Calculations on wurtzite-derived magnesium germanium nitride (uniaxial strain ε = +3% along [010]) with PBEsol yield an electron band mass of 0.24 m_e.
Calculations on hexagonal BaHfSi3O9 (space group P-6c2, no. 188) with mBJ yield an electron band mass of 2.47 m_e.
Calculations on triclinic Ba3SrMo4O16 (space group P1, no. 1) ((010) in-plane biaxial strain of -0.75%) with PBEsol (remark: doubtful) yield an electron band mass of 2.47 m_e.
Calculations on Sr2HfSnO6 (space group P4/mmm) (at 2 GPa) with PBEsol yield an electron band mass of 0.32 m_e.
Calculations on tetragonal ordered Cs0.5K0.5F (space group P4/mmm, no. 123) with revPBE yield an electron band mass of 0.49 m_e.
Calculations on orthorhombic zirconium germanate (space group Pmn21, no. 31) with PBEsol yield an electron band mass of 0.39 m_e.
With optB88-vdW, we obtain for monoclinic Si2GeO6 (space group C2, no. 5) (uniaxial strain ε = +1% along [010]) an electron band mass of 0.53 m_e.
With LDA, we obtain for rhombohedral InGa3Al2N6 (space group R3, no. 146) ((0001) in-plane biaxial strain of -3%) an electron band mass of 0.22 m_e.
With r2SCAN, we obtain for trigonal Al6PAs2Sb3 (space group P3m1, no. 156) an electron band mass of 0.37 m_e.
With LDA, we obtain for Mg2SnS4 (space group Pnma) (+1.2% uniaxial strain along [010]) an electron band mass of 0.24 m_e.
With PBE, we obtain for monoclinic ordered Sn1.5Ge1.5N4 (space group C2, no. 5) (uniaxial strain ε = -0.5% along [100]) an electron band mass of 0.11 m_e.
With r2SCAN, we obtain for tetragonal KH2N (space group I-4, no. 82) (2 GPa) an electron band mass of 0.54 m_e.
Calculations on orthorhombic MgHg2S3 (space group Pmn21, no. 31) with LDA yield an electron band mass of 0.08 m_e.
With PBE, we obtain for rhombohedral YLuO3 (space group R32, no. 155) ((11-20) biaxial strain, ε_∥ = +2%, ε_⊥ = 0) an electron band mass of 0.41 m_e.
Experimentally, SiO2 (amorphous) has an electron mass of 0.5 m_e (film, tunnelling effective mass, thermally grown thin oxide, Fowler-Nordheim tunnelling). Calculations on cubic silica (space group P213, no. 198) (uniaxial strain ε = -2.4% along [110]) with PBEsol yield an electron band mass of 0.54 m_e.
Calculations on orthorhombic ordered CuCl0.6Br0.4 (space group Immm, no. 71) with PBEsol (remark: doubtful: the gap is so narrow that the bands may be inverted) yield an electron band mass of 0.22 m_e.
Calculations on tetragonal GeHf5N8 (space group I-4, no. 82) ((001) in-plane biaxial strain of -1.5%) with PBE yield an electron band mass of 0.66 m_e.
Calculations on rhombohedral Ga3ScO6 (space group R3, no. 146) with PW91 yield an electron band mass of 0.31 m_e.
Calculations on BaSrTi2O6 (space group Fm-3m) (+0.75% uniaxial strain along [111]) with PBEsol yield an electron band mass of 0.56 m_e.
With RPBE, we obtain for HfGeO4 (space group P-4m2) an electron band mass of 0.23 m_e.
Calculations on trigonal ordered Si0.5Ge0.5 (space group P3m1, no. 156) with PBEsol yield an electron band mass of 0.27 m_e.
Calculations on GaAlAs2 (space group P3m1) (on the lattice of GaAlP2) with PBEsol yield an electron band mass of 0.32 m_e.
Calculations on orthorhombic GeTeO4 (space group Cmmm, no. 65) with PBEsol yield an electron band mass of 0.85 m_e.
With LDA, we obtain for rhombohedral YSc2Al2N5 (space group R3m, no. 160) (1.5 GPa) (remark: doubtful: the gap is so narrow that the bands may be inverted) an electron band mass of 0.31 m_e.
Calculations on trigonal MgGeZnO3 (space group P3m1, no. 156) (lattice parameters set to MgCdZnO3 values) with r2SCAN yield an electron band mass of 0.52 m_e.
With PBE, we obtain for orthorhombic ordered W0.5Mo0.5O3 (space group Cmm2, no. 35) (under uniaxial strain of +2% in the [100] direction, other dimensions fixed) (remark: doubtful) an electron band mass of 0.48 m_e.
With optB88-vdW, we obtain for rhombohedral LaLuAl2O6 (space group R3, no. 146) ((0001) biaxial strain, ε_∥ = +1%, ε_⊥ = 0) (remark: doubtful) an electron band mass of 0.48 m_e.
Calculations on CdMg3Sn2O8 (space group Imm2) (+2.25% shear strain between [010] and [100]) with PBEsol yield an electron band mass of 0.26 m_e.
With revPBE, we obtain for cubic Cs2TlBiBr6 (space group Fm-3m, no. 225) ((001) in-plane biaxial strain of -2.4%) an electron band mass of 0.25 m_e.
With PBE, we obtain for rhombohedral Na2TaNbO6 (space group R3, no. 146) ((0001) in-plane biaxial strain of -2%) (remark: doubtful) an electron band mass of 2.56 m_e.
Calculations on trigonal ordered Mg0.5Zn0.5Se (space group P3m1, no. 156) with PBEsol yield an electron band mass of 0.13 m_e.
With PBE, we obtain for tetragonal GeTiO3 (space group P4mm, no. 99) (remark: doubtful) an electron band mass of 1.33 m_e.